Calculated properties

N-terminated rock-salt TiN(111) / C54 TiSi2(001) junction, bottom-to-top sequence, commensurate at 7:3 surface unit cells, largest strain 2.3%, close-packed rows of consecutive crystals misoriented by 18°, indexed with a < b < c by LAK + Landauer transport (remark: the same calculation in r2SCAN missed its lab check on sharp joins of pure metals; an idealized interface; a lower structure may exist) -> specific resistance 2.62 fΩ m², average reflected fraction of electrons incident from the lower TiN crystal 80.7 %, mean interface reflection probability for electrons from the upper TiSi<sub>2</sub> 53.7 %, areal Landauer conductance 0.2561 ×10¹⁵ S/m²
Σ37 (610)[001] symmetric tilt grain boundary in fcc Ag by PBEsol + Landauer transport (remark: the same calculation in r2SCAN missed its lab check) -> specific resistance 0.0885 fΩ m², mean electron reflectance 7.09 %, areal Landauer conductance 0.8013 ×10¹⁵ S/m²
Σ19 (331)[1-10] symmetric tilt grain boundary in fcc Ir by PBEsol + SOC + Landauer transport (remark: the same calculation in r2SCAN missed its lab check) -> specific resistance 0.687 fΩ m², mean electron reflectance 56.6 %, areal Landauer conductance 0.8238 ×10¹⁵ S/m²
the fcc Ir(111) / 7 atomic planes of bcc Mo(110) / fcc Ir(111) junction, listed from the bottom up, matched at 15:14:15 surface cells, strained by up to 1.4%, each crystal's close-packed rows turned from the last one's by 11° then 11°, the two leads aligned by PBEsol + SOC + Landauer transport (remark: the same calculation in r2SCAN missed its lab check on sharp joins of pure metals; an idealized interface) -> specific resistance 1.77 fΩ m², mean electron reflectance 76.1 %, areal Landauer conductance 0.4298 ×10¹⁵ S/m²
fcc Cu(111) / 1 atomic plane of rock-salt TiN(001) / fcc Cu(111) junction, stacking sequence from the bottom, 5:3:5 surface-cell match, coherency strain at most 2.3%, relative azimuthal rotation of close-packed rows between neighbours 14° then 14°, untwinned leads of identical orientation by PBEsol + Landauer transport (remark: the same calculation in r2SCAN missed its lab check on sharp joins of pure metals; an idealized interface) -> specific resistance 0.840 fΩ m², mean electron reflectance 48.4 %, areal Landauer conductance 0.5763 ×10¹⁵ S/m²
Σ19 (532)[-111] symmetric tilt grain boundary in bcc W by r²SCAN + Landauer transport (remark: this method missed its lab check) -> specific resistance 1.18 fΩ m², mean electron reflectance 49.5 %, areal Landauer conductance 0.4213 ×10¹⁵ S/m²
Σ83 (735)[11-2] symmetric tilt grain boundary in fcc Au by LAK + Landauer transport (remark: the same calculation in r2SCAN missed its lab check) -> specific resistance 0.280 fΩ m², mean electron reflectance 19.7 %, areal Landauer conductance 0.7020 ×10¹⁵ S/m²
asymmetric 78.6° tilt grain boundary about [110], (0 0 1)/(-7 7 2) in bcc Mo by LAK + Landauer transport (remark: the same calculation in r2SCAN missed its lab check) -> specific resistance 0.982 fΩ m², mean electron reflectivity seen from the (0 0 1) grain 54.4 %, mean electron reflectivity seen from the (-7 7 2) grain 52.3 %, areal Landauer conductance 0.5433 ×10¹⁵ S/m²
Σ21 (111) twist grain boundary in fcc Rh by r²SCAN + Landauer transport (remark: this method missed its lab check) -> specific resistance 0.281 fΩ m², mean electron reflectance 38.4 %, areal Landauer conductance 1.364 ×10¹⁵ S/m²
the hcp Ru(0001) / 7.2 O atoms per nm² / CsCl-type RuAl(110) junction, listed from the bottom up, matched at 15:8 surface cells, strained by up to 2%, close-packed rows parallel by PBEsol + Landauer transport (remark: the same calculation in r2SCAN missed its lab check on sharp joins of pure metals; an idealized interface; its magnetic state is unsure; a lower structure may exist) -> specific resistance 1.61 fΩ m², average electron reflection coefficient, incident from the bottom Ru 73.5 %, mean interface reflection probability for electrons from the upper RuAl 67.7 %, areal Landauer conductance 0.4392 ×10¹⁵ S/m²
the Si-terminated fluorite CoSi2(111) / C11b WSi2(110) junction, listed from the bottom up, matched at 4:3 surface cells, strained by up to 2.3%, close-packed rows parallel by LAK + Landauer transport (remark: the same calculation in r2SCAN missed its lab check on sharp joins of pure metals; an idealized interface; sensitive to the cell, as the crystal has few channels) -> specific resistance 13.4 fΩ m², average reflected fraction of electrons incident from the lower CoSi<sub>2</sub> crystal 93.0 %, mean interface reflection probability for electrons from the upper WSi<sub>2</sub> 57.4 %, areal Landauer conductance 0.05603 ×10¹⁵ S/m²
asymmetric 45° grain boundary (11 -2 -9 -8)/(-3 10 -7 -12) in hcp Ru by PBEsol + Landauer transport (remark: the same calculation in r2SCAN missed its lab check) -> specific resistance 0.734 fΩ m², mean electron reflectivity seen from the (11 -2 -9 -8) grain 53.0 %, mean backscattering probability for electrons from the (-3 10 -7 -12) grain 56.1 %, areal Landauer conductance 0.7432 ×10¹⁵ S/m²
planar fault with fault vector ≈ [0.59 -0.59 0.59] obtained by relaxing the 1/2[1 -1 1](1 2 1) APB in CsCl-type RuAl by PBEsol + Landauer transport (remark: the same calculation in r2SCAN missed its lab check on pure metals' clean boundaries; it slid to another displacement vector as it relaxed) -> specific resistance 1.11 fΩ m², mean electron reflectance 60.2 %, areal Landauer conductance 0.5432 ×10¹⁵ S/m²
bcc Mo(110) / Zr-terminated CuAl2-type Zr2Si(110) junction, bottom → top, 10:3 surface cells, ε<sub>max</sub> = 1.5%, close-packed rows ∥ by PBEsol + Landauer transport (remark: the same calculation in r2SCAN missed its lab check on sharp joins of pure metals; an idealized interface) -> specific resistance 3.75 fΩ m², average electron reflection coefficient, incident from the bottom Mo 85.2 %, mean interface reflection probability for electrons from the upper Zr<sub>2</sub>Si 44.1 %, areal Landauer conductance 0.1723 ×10¹⁵ S/m²
bcc Mo(110) / 44.3 O atoms per nm² / bcc W(110) junction, ordered bottom → top, strained ≤0.3%, close-packed directions in parallel by r²SCAN + Landauer transport (remark: this method missed its lab check on sharp joins of pure metals; an idealized interface; a lower structure may exist) -> specific resistance 24.6 fΩ m², average electron reflection coefficient, incident from the bottom Mo 96.6 %, electron reflection coefficient R (mean), top W side incidence 95.2 %, areal Landauer conductance 0.03898 ×10¹⁵ S/m²
(201)[010] symmetric tilt grain boundary in C11b WSi<sub>2</sub> by r²SCAN + Landauer transport (remark: this method missed its lab check on pure metals' clean boundaries; a lower structure may exist; sensitive to the cell, as the crystal has few channels; may not be converged) -> specific resistance 5.93 fΩ m², mean electron reflectance 44.8 %, areal Landauer conductance 0.07552 ×10¹⁵ S/m²
the fcc Cu(111) / 1 atomic plane of hcp Ru(0001) / fcc Cu(111) junction, listed from the bottom up, matched at 13:12:13 surface cells, strained by up to 1.8%, each crystal's close-packed rows turned from the last one's by 16° then 16°, the two leads aligned by LDA + Landauer transport (remark: the same calculation in r2SCAN missed its lab check on sharp joins of pure metals; an idealized interface; a layer is distorted or partly rebuilt; its magnetic state is unsure; a lower structure may exist) -> specific resistance 0.445 fΩ m², mean electron reflectance 33.1 %, areal Landauer conductance 0.7434 ×10¹⁵ S/m²
MnP-type NiSi(010) / 4 atomic planes of hcp Ti(0001) / MnP-type NiSi(010) junction, bottom/middle/top, surface cell ratio 1:4:1, ε<sub>max</sub> = 3.4%, in-plane rotation of close-packed rows between adjacent crystals 13° (lower interface), 13° (upper interface) by PBEsol + Landauer transport (remark: the same calculation in r2SCAN missed its lab check on sharp joins of pure metals; an idealized interface; a layer is distorted or partly rebuilt; its magnetic state is unsure) -> specific resistance 3.32 fΩ m², mean electron reflectance 66.3 %, areal Landauer conductance 0.1997 ×10¹⁵ S/m²
(122) twin interface in C54-phase TiSi<sub>2</sub>, axes labelled so that a < b < c by r²SCAN + Landauer transport (remark: this method missed its lab check on pure metals' clean boundaries) -> specific resistance 1.66 fΩ m², mean electron reflectance 51.1 %, areal Landauer conductance 0.3077 ×10¹⁵ S/m²
W(110)/TaSi<sub>2</sub>(0001) contact (bcc W, C40 TaSi<sub>2</sub>), lower crystal first, 11:4 ratio of surface cells, max. strain 1.9%, 11° between close-packed directions of adjacent crystals by LAK + Landauer transport (remark: the same calculation in r2SCAN missed its lab check on sharp joins of pure metals; an idealized interface) -> specific resistance 3.27 fΩ m², average electron reflection coefficient, incident from the bottom W 73.7 %, mean interface reflection probability for electrons from the upper TaSi<sub>2</sub> 45.9 %, areal Landauer conductance 0.1829 ×10¹⁵ S/m²
the (122) twin boundary in MnP-type NiSi by PBEsol + Landauer transport (remark: the same calculation in r2SCAN missed its lab check on pure metals' clean boundaries) -> specific resistance 1.49 fΩ m², mean electron reflectance 47.0 %, areal Landauer conductance 0.3151 ×10¹⁵ S/m²
Ti-terminated rock-salt TiN(111) / CsCl-type RuAl(110) junction, lower crystal first, 10:6 ratio of surface cells, max. strain 1.2%, 19° between close-packed directions of adjacent crystals by r²SCAN + Landauer transport (remark: this method missed its lab check on sharp joins of pure metals; an idealized interface) -> specific resistance 1.55 fΩ m², average reflected fraction of electrons incident from the lower TiN crystal 66.9 %, mean interface reflection probability for electrons from the upper RuAl 68.0 %, areal Landauer conductance 0.4360 ×10¹⁵ S/m²
boundary in a bicrystal of WC-type MoP twinned on (21-32) by r²SCAN + Landauer transport (remark: this method missed its lab check on pure metals' clean boundaries) -> specific resistance 2.27 fΩ m², mean electron reflectance 60.1 %, areal Landauer conductance 0.2645 ×10¹⁵ S/m²
fcc Ir(111) / melt-quenched TiN (≈ 5 Å) / fcc Ir(111) trilayer, lowest-energy of 3 small samples, listed bottom to top, close-packed rows parallel, both leads aligned by PBEsol + SOC + Landauer transport (remark: the same calculation in r2SCAN missed its lab check on sharp joins of pure metals; a learned potential made the glass; the film has reacted with the leads) -> specific resistance 3.01 fΩ m², mean electron reflectance 84.5 %, areal Landauer conductance 0.2810 ×10¹⁵ S/m²